First-principles data

[TPSS] PtIrSi2 (space group Pmn21) (remark: doubtful: it includes the strain energy of another functional's geometry): ΔEf = -0.7 eV atom⁻¹
[MACE-MPA-0 (machine-learned potential)] HfZrSnSe6, two-dimensional structure, biaxial in-plane strain ε = +3%: total energy per atom referenced to zero strain = 15.94 meV/atom, mean in-plane 2D stress (positive = tensile) = 1.839 N/m